Simulation summary

* amorphous Ga-Zn oxide (Ga:Zn = 1:2), Zn atom (bonded to 4 O at 1.92 to 2.05 Å) (the higher in coupling of 2 such), defect-free, quenched sample 5: r2SCAN (remark: such values missed their lab check; a learned potential made the glass) ⁶⁷Zn quadrupole coupling C_Q (eQV_zz/h) 18.6 MHz, quadrupole asymmetry parameter η 0.12
* amorphous gallium zinc oxide with an atomic Ga:Zn ratio of 1:5, Zn atom (bonded to 4 O; 3.51 Å from the defect) at interstitial H (charge +1; as a hydroxyl; nearest metals Zn at 2.4 Å, Zn at 2.4 Å, Zn at 2.5 Å, Zn at 2.6 Å and Zn at 2.8 Å): HSE06 on r2SCAN geometries (remark: such values missed their lab check; a learned potential made the glass; includes a lasting rearrangement of the glass) ⁶⁷Zn quadrupole coupling C_Q (eQV_zz/h) -23.5 MHz
* amorphous In-Zn oxide (In:Zn = 1:2), Zn atom (bonded to 4 O at 1.94 to 2.06 Å), defect-free, quenched sample 5: r2SCAN (remark: such values missed their lab check; a learned potential made the glass) ⁶⁷Zn quadrupole coupling C_Q (eQV_zz/h) 38.7 MHz, quadrupole asymmetry parameter η 0.26